First-principles data

KLiHgS2 (#119) by PBEsol => CBM effective mass 0.18 m0
RbAlSe2 (#166) by r2SCAN (remark: doubtful: two programs disagree under PBEsol) => CBM effective mass 0.36 m0
Ca4As2ClI (#166) by r2SCAN+D3(BJ)-ATM => CBM effective mass 0.45 m0
TlAuI2 (#12) by LDA => CBM effective mass 0.49 m0